DFT results

Si-I, C interstitial defect neighboring substitutional As, charge +1, C1 symmetry, local vibrational mode: the highest of 2 | HSE06 at r²SCAN's lattice | harmonic wavenumber for a supercell of 64 lattice sites with single-k-point sampling: 995 cm-1
hydroxylated (101) face of α-cristobalite SiO2 with 4.9 OH nm⁻² present as single silanols, band of the Mo-C stretch of C bonded to Mo and O (mixed with the skeletal bend at C bonded to Mo and O; the higher in wavenumber of 2 such; one mode per cell) at the reacting site after the step Mo(CO)6 → Mo(CO)5* + CO, 1.6 nm² cell | r²SCAN+rVV10 (remark: such values missed their lab check in r2SCAN+rVV10; the product may have lower forms) | harmonic normal-mode frequency: 485 cm-1 | harmonic freq. (deuterated, H → D): 485 cm-1